1. Zn₂Pt₃Sc₂ (space group C2/m): DFT-r2SCAN average QTAIM charge of Sc 1.68 e, average QTAIM charge of Pt -1.30 e, average QTAIM charge of Zn 0.27 e
2. C₉H₆CoN₆O₂ (space group C2/m): r2SCAN+rVV10 μ_0M_s 0.14 T